With rev-vdW-DF2, we obtain for the cyclic adsorbate cyclo[C(CH₃)CH₂CH₂CHCH] on a Pt(111) slab a minimum adsorbate–surface C–Pt distance of 2.11 Å and a max. C-C bond length (adsorbate) of 1.54 Å.